Computed values

| Crystal | Symmetry | Case | Functional | Result |
|---|---|---|---|---|
| ErCuSb2 | P4/nmm | - | r2SCAN | Δ_SC (no 4f moments) 0.035 meV; superconducting penetration depth λ_L (4f moments omitted) 46 nm; coherence length in the absence of 4f local moments 3700 nm; Sommerfeld constant γ including the electron-phonon factor (1 + λ) 4.1 mJ/(K² mol of formula units); D(E_F) including both spins 0.30 per eV per atom; intraband plasma frequency Ω_p 5.2 eV |
| ThOSe | P4/nmm | electron transport | HSE06 with spin–orbit coupling | thermoelectric power at 300 K and a carrier density of 1e+18 cm⁻³ -394 uV/K; thermoelectric power at 300 K and a carrier density of 1e+19 cm⁻³ -204 uV/K; thermoelectric power at 300 K and a carrier density of 1e+20 cm⁻³ -62 uV/K |
| YbNa2GeO4 | I-42m | at 600 K | r2SCAN | 50% thermal conductivity accumulation frequency 51 cm^-1; 90% thermal conductivity accumulation frequency 163 cm^-1 |
| marcasite-type OsTe2 | - | electron transport | HSE06 with spin–orbit coupling | maximum power factor divided by relaxation time at 300 K 5.3 ×10¹⁰ W/(m K² s); maximum power factor divided by relaxation time at 600 K 22 ×10¹⁰ W/(m K² s); maximum power factor divided by relaxation time at 900 K 44 ×10¹⁰ W/(m K² s) |